Calculated properties

Ba3Al2Ge2 (Immm), r2SCAN-optimized geometry with lattice parameters a < b < c
functional: r²SCAN + SOC + Boltzmann transport with a constant relaxation time
remark: the same calculation in r2SCAN missed its lab check on Hall coefficients for a constant mean free path; a component's sign depends on the scattering that is assumed; so anisotropic that a polycrystal's value can lie far from the mean
ordinary weak-field Hall coefficient at 295 K (negative if electron-like) (field along a): 45.1 ×10⁻¹⁰ m³/C
ordinary weak-field Hall coefficient at 295 K (negative if electron-like) (field along b): -6.63 ×10⁻¹⁰ m³/C
ordinary weak-field Hall coefficient at 295 K (negative if electron-like) (field along c): 3.72 ×10⁻¹⁰ m³/C
ordinary weak-field Hall coefficient at 295 K (negative if electron-like) (averaged over directions): 14.1 ×10⁻¹⁰ m³/C

Zr3Cu4Si2 (P-62m), crystal structure from r2SCAN
functional: PBEsol + Boltzmann transport with a constant mean free path
remark: the same calculation in r2SCAN missed its lab check; a component's sign depends on the scattering that is assumed
ordinary weak-field Hall coefficient at 295 K (negative if electron-like) (field along a): -10.6 ×10⁻¹⁰ m³/C
ordinary weak-field Hall coefficient at 295 K (negative if electron-like) (field along c): -1.83 ×10⁻¹⁰ m³/C
ordinary weak-field Hall coefficient at 295 K (negative if electron-like) (averaged over directions): -7.69 ×10⁻¹⁰ m³/C

Li8Pb3 (R-3m), crystal structure from r2SCAN
functional: PBEsol + Boltzmann transport with a constant relaxation time
remark: the same calculation in r2SCAN missed its lab check on Hall coefficients for a constant mean free path; so anisotropic that a polycrystal's value can lie far from the mean
ordinary weak-field Hall coefficient at 295 K (negative if electron-like) (field along a): -1.02 ×10⁻¹⁰ m³/C
ordinary weak-field Hall coefficient at 295 K (negative if electron-like) (field along c): 3.27 ×10⁻¹⁰ m³/C
ordinary weak-field Hall coefficient at 295 K (negative if electron-like) (averaged over directions): 0.406 ×10⁻¹⁰ m³/C

Lu3Ni2Ge3 (Cmcm), r2SCAN-optimized geometry with lattice parameters a < b < c
functional: HSE06 + Boltzmann transport with a constant mean free path
remark: the same calculation in r2SCAN missed its lab check; so anisotropic that a polycrystal's value can lie far from the mean
ordinary weak-field Hall coefficient at 295 K (negative if electron-like) (field along a): -4.49 ×10⁻¹⁰ m³/C
ordinary weak-field Hall coefficient at 295 K (negative if electron-like) (field along b): 11.1 ×10⁻¹⁰ m³/C
ordinary weak-field Hall coefficient at 295 K (negative if electron-like) (field along c): 9.51 ×10⁻¹⁰ m³/C
ordinary weak-field Hall coefficient at 295 K (negative if electron-like) (averaged over directions): 5.36 ×10⁻¹⁰ m³/C

Li4Ba3Sb4 (Immm), r2SCAN-optimized geometry with lattice parameters a < b < c
functional: LAK + Boltzmann transport with a constant mean free path
remark: the same calculation in r2SCAN missed its lab check; without dispersion, so weakly bound layers or chains may lie too far apart; its Fermi surface is small, so slight doping could change this greatly; it has a gap, or nearly one, in some functional, so may be no metal; a component's sign depends on the scattering that is assumed; so anisotropic that a polycrystal's value can lie far from the mean; numerically unsure, as it hardly conducts in one direction
ordinary weak-field Hall coefficient at 295 K (negative if electron-like) (field along a): 2310 ×10⁻¹⁰ m³/C
ordinary weak-field Hall coefficient at 295 K (negative if electron-like) (field along b): 3300 ×10⁻¹⁰ m³/C
ordinary weak-field Hall coefficient at 295 K (negative if electron-like) (field along c): 47.1 ×10⁻¹⁰ m³/C
ordinary weak-field Hall coefficient at 295 K (negative if electron-like) (averaged over directions): 1890 ×10⁻¹⁰ m³/C

NaCl-type ScBi, crystal structure from r2SCAN
functional: r²SCAN + SOC + Boltzmann transport with a constant mean free path
remark: the same calculation in r2SCAN missed its lab check; without dispersion, so weakly bound layers or chains may lie too far apart; the mean Hall coefficient's sign depends on the scattering that is assumed
ordinary weak-field Hall coefficient at 295 K (negative if electron-like): -9.20 ×10⁻¹⁰ m³/C

HfCo2Si2 (I4/mmm), crystal structure from r2SCAN
functional: PBEsol + Boltzmann transport with a constant relaxation time
remark: the same calculation in r2SCAN missed its lab check on Hall coefficients for a constant mean free path; a component's sign depends on the scattering that is assumed
ordinary weak-field Hall coefficient at 295 K (negative if electron-like) (field along a): 1.44 ×10⁻¹⁰ m³/C
ordinary weak-field Hall coefficient at 295 K (negative if electron-like) (field along c): 1.67 ×10⁻¹⁰ m³/C
ordinary weak-field Hall coefficient at 295 K (negative if electron-like) (averaged over directions): 1.52 ×10⁻¹⁰ m³/C

Bi7Cu4S12 (C2/m), r2SCAN structure, axes b < c < a
functional: HSE06 + Boltzmann transport with a constant relaxation time
remark: the same calculation in r2SCAN missed its lab check on Hall coefficients for a constant mean free path; a component's sign depends on the scattering that is assumed; so anisotropic that a polycrystal's value can lie far from the mean
ordinary weak-field Hall coefficient at 295 K (negative if electron-like) (averaged over directions): -70.9 ×10⁻¹⁰ m³/C

LuPd2Si2 (I4/mmm), crystal structure from r2SCAN
functional: HSE06 + Boltzmann transport with a constant mean free path
remark: the same calculation in r2SCAN missed its lab check
ordinary weak-field Hall coefficient at 295 K (negative if electron-like) (field along a): 1.38 ×10⁻¹⁰ m³/C
ordinary weak-field Hall coefficient at 295 K (negative if electron-like) (field along c): -0.987 ×10⁻¹⁰ m³/C
ordinary weak-field Hall coefficient at 295 K (negative if electron-like) (averaged over directions): 0.588 ×10⁻¹⁰ m³/C

Zr5Sn3C (P63/mcm), crystal structure from r2SCAN
functional: HSE06 + Boltzmann transport with a constant relaxation time
remark: the same calculation in r2SCAN missed its lab check on Hall coefficients for a constant mean free path; so anisotropic that a polycrystal's value can lie far from the mean
ordinary weak-field Hall coefficient at 295 K (negative if electron-like) (field along a): -6.12 ×10⁻¹⁰ m³/C
ordinary weak-field Hall coefficient at 295 K (negative if electron-like) (field along c): -10.0 ×10⁻¹⁰ m³/C
ordinary weak-field Hall coefficient at 295 K (negative if electron-like) (averaged over directions): -7.42 ×10⁻¹⁰ m³/C

Sc2Ir5SiB2 (P4/mbm), r2SCAN structure
functional: PBEsol + Boltzmann transport with a constant mean free path
remark: the same calculation in r2SCAN missed its lab check; so anisotropic that a polycrystal's value can lie far from the mean
ordinary weak-field Hall coefficient at 295 K (negative if electron-like) (field along a): -1.72 ×10⁻¹⁰ m³/C
ordinary weak-field Hall coefficient at 295 K (negative if electron-like) (field along c): -16.5 ×10⁻¹⁰ m³/C
ordinary weak-field Hall coefficient at 295 K (negative if electron-like) (averaged over directions): -6.64 ×10⁻¹⁰ m³/C

KAu4Sn6 (Fddd), r2SCAN-optimized geometry with lattice parameters a < b < c
functional: r²SCAN + Boltzmann transport with a constant mean free path
remark: this method missed its lab check; so anisotropic that a polycrystal's value can lie far from the mean
ordinary weak-field Hall coefficient at 295 K (negative if electron-like) (field along a): 10.7 ×10⁻¹⁰ m³/C
ordinary weak-field Hall coefficient at 295 K (negative if electron-like) (field along b): 4.20 ×10⁻¹⁰ m³/C
ordinary weak-field Hall coefficient at 295 K (negative if electron-like) (field along c): 5.93 ×10⁻¹⁰ m³/C
ordinary weak-field Hall coefficient at 295 K (negative if electron-like) (averaged over directions): 6.93 ×10⁻¹⁰ m³/C

TiIrSi (Pnma), r2SCAN-relaxed structure, b < a < c
functional: HSE06 + Boltzmann transport with a constant relaxation time
remark: the same calculation in r2SCAN missed its lab check on Hall coefficients for a constant mean free path; a component's sign depends on the scattering that is assumed
ordinary weak-field Hall coefficient at 295 K (negative if electron-like) (field along a): -0.729 ×10⁻¹⁰ m³/C
ordinary weak-field Hall coefficient at 295 K (negative if electron-like) (field along b): -1.98 ×10⁻¹⁰ m³/C
ordinary weak-field Hall coefficient at 295 K (negative if electron-like) (field along c): -1.50 ×10⁻¹⁰ m³/C
ordinary weak-field Hall coefficient at 295 K (negative if electron-like) (averaged over directions): -1.40 ×10⁻¹⁰ m³/C

LuPtAs (P63/mmc), crystal structure from r2SCAN
functional: r²SCAN + Boltzmann transport with a constant relaxation time
remark: this method missed its lab check on Hall coefficients for a constant mean free path; so anisotropic that a polycrystal's value can lie far from the mean
ordinary weak-field Hall coefficient at 295 K (negative if electron-like) (field along a): -3.93 ×10⁻¹⁰ m³/C
ordinary weak-field Hall coefficient at 295 K (negative if electron-like) (field along c): 24.7 ×10⁻¹⁰ m³/C
ordinary weak-field Hall coefficient at 295 K (negative if electron-like) (averaged over directions): 5.61 ×10⁻¹⁰ m³/C

ScRhGe (Pnma), r2SCAN-relaxed structure, b < a < c
functional: PBEsol + Boltzmann transport with a constant relaxation time
remark: the same calculation in r2SCAN missed its lab check on Hall coefficients for a constant mean free path; the mean Hall coefficient's sign depends on the scattering that is assumed
ordinary weak-field Hall coefficient at 295 K (negative if electron-like) (field along a): 3.55 ×10⁻¹⁰ m³/C
ordinary weak-field Hall coefficient at 295 K (negative if electron-like) (field along b): 2.18 ×10⁻¹⁰ m³/C
ordinary weak-field Hall coefficient at 295 K (negative if electron-like) (field along c): -3.78 ×10⁻¹⁰ m³/C
ordinary weak-field Hall coefficient at 295 K (negative if electron-like) (averaged over directions): 0.650 ×10⁻¹⁰ m³/C

ZrOsSi (Pnma), r2SCAN-relaxed structure, b < a < c
functional: LAK + Boltzmann transport with a constant mean free path
remark: the same calculation in r2SCAN missed its lab check; its Fermi surface is small, so slight doping could change this greatly; it has a gap, or nearly one, in some functional, so may be no metal; a component's sign depends on the scattering that is assumed
ordinary weak-field Hall coefficient at 295 K (negative if electron-like) (field along a): 102 ×10⁻¹⁰ m³/C
ordinary weak-field Hall coefficient at 295 K (negative if electron-like) (field along b): 119 ×10⁻¹⁰ m³/C
ordinary weak-field Hall coefficient at 295 K (negative if electron-like) (field along c): -233 ×10⁻¹⁰ m³/C
ordinary weak-field Hall coefficient at 295 K (negative if electron-like) (averaged over directions): -3.99 ×10⁻¹⁰ m³/C

hcp Hf (P63/mmc)
functional: PBEsol + Boltzmann transport with electron-phonon scattering
remark: the same calculation in r2SCAN missed its lab check on Hall coefficients for a constant mean free path
ordinary weak-field Hall coefficient at 295 K (negative if electron-like) (field along a): -1.86 ×10⁻¹⁰ m³/C
ordinary weak-field Hall coefficient at 295 K (negative if electron-like) (field along c): 1.56 ×10⁻¹⁰ m³/C
ordinary weak-field Hall coefficient at 295 K (negative if electron-like) (averaged over directions): -0.719 ×10⁻¹⁰ m³/C
phonon-limited Hall mobility at 295 K (from the means over directions): 2.5 cm²/(V s)

Zr3Ga5 (Cmcm), r2SCAN-relaxed structure, b < a < c
functional: r²SCAN + SOC + Boltzmann transport with a constant mean free path
remark: the same calculation in r2SCAN missed its lab check
ordinary weak-field Hall coefficient at 295 K (negative if electron-like) (field along a): 9.29 ×10⁻¹⁰ m³/C
ordinary weak-field Hall coefficient at 295 K (negative if electron-like) (field along b): 5.41 ×10⁻¹⁰ m³/C
ordinary weak-field Hall coefficient at 295 K (negative if electron-like) (field along c): 4.17 ×10⁻¹⁰ m³/C
ordinary weak-field Hall coefficient at 295 K (negative if electron-like) (averaged over directions): 6.29 ×10⁻¹⁰ m³/C

HfAuGa (P-6m2), crystal structure from r2SCAN
functional: HSE06 + Boltzmann transport with a constant relaxation time
remark: the same calculation in r2SCAN missed its lab check on Hall coefficients for a constant mean free path; the mean Hall coefficient's sign depends on the scattering that is assumed
ordinary weak-field Hall coefficient at 295 K (negative if electron-like) (field along a): 21.7 ×10⁻¹⁰ m³/C
ordinary weak-field Hall coefficient at 295 K (negative if electron-like) (field along c): 49.0 ×10⁻¹⁰ m³/C
ordinary weak-field Hall coefficient at 295 K (negative if electron-like) (averaged over directions): 30.8 ×10⁻¹⁰ m³/C

NbBe2 (Fd-3m), r2SCAN structure
functional: HSE06 + Boltzmann transport with a constant relaxation time
remark: the same calculation in r2SCAN missed its lab check on Hall coefficients for a constant mean free path
ordinary weak-field Hall coefficient at 295 K (negative if electron-like): 2.34 ×10⁻¹⁰ m³/C

HgTl (Pm-3m), crystal structure from r2SCAN
functional: PBEsol + Boltzmann transport with a constant relaxation time
remark: the same calculation in r2SCAN missed its lab check on Hall coefficients for a constant mean free path
ordinary weak-field Hall coefficient at 295 K (negative if electron-like): -2.29 ×10⁻¹⁰ m³/C

AuTe2I (Pmma), r2SCAN-relaxed structure, b < c < a
functional: PBEsol + Boltzmann transport with a constant relaxation time
remark: the same calculation in r2SCAN missed its lab check on Hall coefficients for a constant mean free path; without dispersion, so weakly bound layers or chains may lie too far apart; its Fermi surface is small, so slight doping could change this greatly; so anisotropic that a polycrystal's value can lie far from the mean
ordinary weak-field Hall coefficient at 295 K (negative if electron-like) (field along a): 43.4 ×10⁻¹⁰ m³/C
ordinary weak-field Hall coefficient at 295 K (negative if electron-like) (field along b): -321 ×10⁻¹⁰ m³/C
ordinary weak-field Hall coefficient at 295 K (negative if electron-like) (field along c): -113 ×10⁻¹⁰ m³/C
ordinary weak-field Hall coefficient at 295 K (negative if electron-like) (averaged over directions): -130 ×10⁻¹⁰ m³/C

LaPt5 (P6/mmm), r2SCAN structure
functional: r²SCAN + SOC + Boltzmann transport with a constant relaxation time
remark: the same calculation in r2SCAN missed its lab check on Hall coefficients for a constant mean free path; so anisotropic that a polycrystal's value can lie far from the mean
ordinary weak-field Hall coefficient at 295 K (negative if electron-like) (field along a): 2.22 ×10⁻¹⁰ m³/C
ordinary weak-field Hall coefficient at 295 K (negative if electron-like) (field along c): 2.67 ×10⁻¹⁰ m³/C
ordinary weak-field Hall coefficient at 295 K (negative if electron-like) (averaged over directions): 2.37 ×10⁻¹⁰ m³/C

Re2C (P63/mmc), crystal structure from r2SCAN
functional: HSE06 + Boltzmann transport with a constant relaxation time
remark: the same calculation in r2SCAN missed its lab check on Hall coefficients for a constant mean free path; so anisotropic that a polycrystal's value can lie far from the mean
ordinary weak-field Hall coefficient at 295 K (negative if electron-like) (field along a): 0.908 ×10⁻¹⁰ m³/C
ordinary weak-field Hall coefficient at 295 K (negative if electron-like) (field along c): -2.18 ×10⁻¹⁰ m³/C
ordinary weak-field Hall coefficient at 295 K (negative if electron-like) (averaged over directions): -0.121 ×10⁻¹⁰ m³/C